Calculated properties

Q: What does DFT (PBEsol) give for S substituting for P (3-fold site) in WNiP (P31m) (1 in 9)?
A: The density of states within about 0.4 eV of the Fermi level is 0.597 states/eV per atom.

Task: estimate the r2SCAN-L result for substitutional Pb on the vanadium site in L12 VPd3 (25% Pb-doped) (remark: not the ground state).
Answer: density of states within about 0.4 eV of the Fermi level 0.823 states/eV per atom, spin polarisation near the Fermi level 59.61 %, net spin moment of the cell 3.999 μB and largest spin moment on one atom 1.430 μB

Q: What does DFT (PBEsol) give for a neutral Rh-on-Ga antisite (8-fold site) in tetragonal YRh4CuGa2 (P4/mmm, No. 123) (supercell of 32 atoms)?
A: The density of states within about 0.4 eV of the Fermi level is 0.737 states/eV per atom.

Q: What does DFT (PBEsol) give for a neutral vanadium vacancy in tetragonal Hf2VAuC (P4/mmm, No. 123) (supercell of 30 atoms)?
A: The density of states within about 0.4 eV of the Fermi level is 0.639 states/eV per atom, the spin polarisation near the Fermi level is -0.33 %, the net spin moment of the cell is 4.661 μB and the largest spin moment on one atom is 1.064 μB.

Task: estimate the HSE06+D3(BJ) result for I substituting for Te in Zr3Te2 (I4/mmm) (1 in 10).
Answer: density of states within about 0.4 eV of the Fermi level 0.409 states/eV per atom

Q: What does r2SCAN-L give for FeCo2Ga (Fm-3m)?
A: The density of states within about 0.4 eV of the Fermi level is 0.367 states/eV per atom, the spin polarisation near the Fermi level is 13.02 % and the largest spin moment on one atom is 2.785 μB.

Q: What does AM05 give for K2NiF4-type Sr2MoO4?
A: The density of states within about 0.4 eV of the Fermi level is 0.366 states/eV per atom.

Q: What does optB86b-vdW give for substitutional Cd on the Ta site (site 2 of 2) in 6R-tantalum(IV) sulfide (R3m, No. 160) (1 of 8 replaced)?
A: The density of states within about 0.4 eV of the Fermi level is 0.455 states/eV per atom.

Task: estimate the DFT (PBEsol) result for substitutional Rh on the vanadium site in B2 VRu (Pm-3m, No. 221) (1 of 16 replaced).
Answer: density of states within about 0.4 eV of the Fermi level 1.209 states/eV per atom

Q: What does DFT (r2SCAN) give for substitutional Nb on the Ti site in tetragonal TiCuSn4 (P4/mcc, No. 124) (1 of 4 replaced)?
A: The density of states within about 0.4 eV of the Fermi level is 0.565 states/eV per atom.

Q: What does r2SCAN+rVV10 give for a neutral Fe-on-Ti antisite in tetragonal Ti2FeRh5B2 (P4/mbm, No. 127) (supercell of 40 atoms)?
A: The density of states within about 0.4 eV of the Fermi level is 0.608 states/eV per atom, the spin polarisation near the Fermi level is -13.82 %, the net spin moment of the cell is 24.69 μB and the largest spin moment on one atom is 3.416 μB.

Q: What does r2SCAN+rVV10+SOC give for substitutional Pb on the Sn site in Cr3Si-type Mo3Sn (1 of 8 replaced)?
A: The density of states within about 0.4 eV of the Fermi level is 0.560 states/eV per atom.

Task: estimate the mBEEF result for Pb substituting for Sb (4-fold site) in LaIrPdSb2 (Cmme) (1 in 12).
Answer: density of states within about 0.4 eV of the Fermi level 0.449 states/eV per atom

Q: What does OFR2 give for substitutional Mn on the Ti site (site 1 of 2) in trigonal Ta3NbTi2C6 (P3m1, No. 156) (1 of 8 replaced)?
A: The density of states within about 0.4 eV of the Fermi level is 0.337 states/eV per atom, the spin polarisation near the Fermi level is -2.07 %, the net spin moment of the cell is 1.824 μB and the largest spin moment on one atom is 2.202 μB.

Task: estimate the hybrid DFT (HSE06) result for a neutral Mo vacancy (15-fold site) in Mo9NiSi6 (C2) (32-atom cell).
Answer: density of states within about 0.4 eV of the Fermi level 0.447 states/eV per atom

Task: estimate the DFT (PBEsol) result for Cu2C3S3 (P-1).
Answer: density of states within about 0.4 eV of the Fermi level 0.216 states/eV per atom, shear modulus (Hill average) 24.03 GPa, Young's modulus (Hill average) 63.66 GPa and Poisson's ratio (Hill average) 0.325